crystal, symmetry, functional, remark, result
SrRh2S6, P-31m, PBEsol+DMFT, -, largest local d moment surviving at long times in the paramagnet 0.111 μ_B; maximum equal-time d-shell moment 1.202 μ_B; quasiparticle mass enhancement 1.096
double perovskite Ba2BiLuO6, -, SCAN, -, heat of formation -2.69 eV per atom
Al5As5InP, P3m1, SevenNet-0 (machine-learned potential), -, heat of formation -0.45 eV per atom
KSbTe2, R3m, DFT (PBEsol), doubtful, mean high-frequency relative permittivity 13.71; orientationally averaged refractive index in the long-wavelength limit 3.703